Calculated properties

When monoclinic Ni3Sn2Bi2 (space group C2/m) is calculated with PET-OMat-S (machine-learned potential), the minimum optical phonon frequency ω_min at the Γ point (imaginary modes negative) is 69.55 cm-1.
When hexagonal GaN ((10-10) biaxial strain, ε = +2.4%) is calculated with PET-OMAD-S+D3(BJ) (machine-learned potential), the minimum optical phonon frequency ω_min at the Γ point (imaginary modes negative) is 129.8 cm-1.
When cubic BN (space group F-43m) (uniaxial strain ∥ [111]: +3%, transverse dimensions constant) is calculated with PBE+D4, the minimum optical phonon frequency ω_min at the Γ point (imaginary modes negative) is 950.6 cm-1.
When w-BAs is calculated with PBEsol, the minimum optical phonon frequency ω_min at the Γ point (imaginary modes negative) is 130.2 cm-1 and the direction-averaged optical dielectric constant is 9.716.
When CuAu-type In0.5Ga0.5P is calculated with LDA, the minimum optical phonon frequency ω_min at the Γ point (imaginary modes negative) is 78.78 cm-1.
We ran PET-OMat-S (machine-learned potential) on D022 TaAl3 (space group I4/mmm) (+1% [110] uniaxial strain) and found that its minimum optical phonon frequency ω_min at the Γ point (imaginary modes negative) is 167.8 cm-1.
When hexagonal ZnSe is calculated with PBEsol, the minimum optical phonon frequency ω_min at the Γ point (imaginary modes negative) is 53.25 cm-1.
We ran PBE on cubic perovskite RbMgF3 and found that its minimum optical phonon frequency ω_min at the Γ point (imaginary modes negative) is 140.3 cm-1, its direction-averaged optical dielectric constant is 2.174, its isotropically averaged refractive index n(λ → ∞) is 1.474 and its birefringence Δn (ne − no) is 0.000.
When In2FeF4 (space group I4/mmm) is calculated with PET-OMat-S (machine-learned potential) (remark: doubtful: it relaxed to a cell whose proportions differ from the given one's by over 8%), the minimum optical phonon frequency ω_min at the Γ point (imaginary modes negative) is -46.96 cm-1.
We ran MACE-MPA-0 (machine-learned potential) on trigonal GeZn2O3 (space group P3m1) and found that its minimum optical phonon frequency ω_min at the Γ point (imaginary modes negative) is 34.72 cm-1.
When rhombohedral Hf2CAs (space group R-3m) is calculated with PET-OMAD-S (machine-learned potential), the minimum optical phonon frequency ω_min at the Γ point (imaginary modes negative) is 115.6 cm-1.
When trigonal ordered Zr0.5Ti0.5S2 (space group P-3m1) (+5.4% [0001]/[1-100] shear strain) is calculated with MACE-MPA-0+D3(BJ) (machine-learned potential), the minimum optical phonon frequency ω_min at the Γ point (imaginary modes negative) is 24.16 cm-1.